First-principles data

compound & system & theory & remark & E$_{seg}$ at the most favorable segregation site, relative to a substitutional site in bulk Mo (negative if bound) [eV] \\
\hline
bcc Mo Σ11 (332)[1$\bar{1}$0] symmetric tilt grain boundary containing Cl & one segregated atom for every 0.93 nm² of boundary & RPBE & the same calculation in r2SCAN missed its lab check & -1.46 \\
Al at the Mo(110)/TiN(001) coincidence interface & 1 solute per 0.84 nm², 12:10 surface unit cell match, twist angle 26.2°, TiN strain -1.9% and -4.1% & RPBE & not checked against measurements; an idealized interface, with no sites tried inside the TiN & -0.01 \\